Simulation summary

intermetallic La₃Pt₄Zn₄ [C2/m], point defect Cd_Zn, 1 of 12 replaced by DFT (PBEsol) -> DOS within ~0.4 eV of EF 0.525 states/eV per atom
AuPS₂ [Pm], two-dimensional (2D) nanosheet, layer count 3 by HSEsol -> theoretical band-gap energy 1.2 eV
stannite-type silver zinc tin sulfide, point defect Pb_Ag, 1 of 8 replaced by vdW-DF2 (remark: doubtful: it includes the strain energy of another functional's geometry) -> energy of substitution -0.2 eV
intermetallic Ag₆ZnSn₂ [Immm] by PET-OMat-S (machine-learned potential) -> bulk elastic modulus 72 GPa